Compound	Space group	Case	Functional	Mean density of states in a window of roughly ±0.2 eV centred on EF [states/eV per atom]
HgSnSe3	P3m1	+3.6% uniaxial strain along [11-20]	r²SCAN+D3(BJ)	0.443